Formula & System & Functional & Remark & Result \\
\hline
reaction Si$_3$H$_8$* → SiH$_3$SiHSiH$_3$* + H* on Ni/Si-terminated NiSi(111) with 1.9 dmap (1-dimethylamino-2-propoxide) per nm² preadsorbed & 1.54 nm² cell, dmap: 1-dimethylamino-2-propoxide & harmonic transition-state theory on r2SCAN+rVV10//rev-vdW-DF2 & the same calculation in rev-vdW-DF2 missed its lab check on clean surfaces' barriers; the layer has a lower arrangement that the search missed; any barrier to entering the layer is left out & log10 of the reactive sticking probability at 300 °C, assuming no blocking by the layer -2.0 \\
the reaction SiH3N(CH3)2* → SiH2N(CH3)2* + H* on Si-terminated Mo3Si(110) precovered with 8.9 Si per nm² & 1.35 nm² cell & harmonic transition-state theory on RPBE//rev-vdW-DF2 & may be too fast, as any rise to the separated fragments isn't counted & log10 of the fraction of gas-phase collisions with the surface that lead to reaction at 300 °C -11.1 \\